Calculated properties

| Crystal | System | Functional | Remark | ⁶⁷Zn quadrupolar coupling constant C_Q [MHz] |
|---|---|---|---|---|
| amorphous Ga-Zn oxide (Ga:Zn = 1:2) | Zn atom (bonded to 4 O; 3.92 Å from the defect) at an O vacancy holding one H (charge -1; as H on metal; the missing O was bonded to 1 Ga and 3 Zn; nearest metals Zn at 1.8 Å, Zn at 1.9 Å, Ga at 2.3 Å, Zn at 2.4 Å and Zn at 3.3 Å) | LAK on r2SCAN geometries | such values missed their lab check; a learned potential made the glass; metals trap two of the electrons, and in HSE06 such forms are almost never as stable as charge +1; includes a lasting rearrangement of the glass | -29.4 |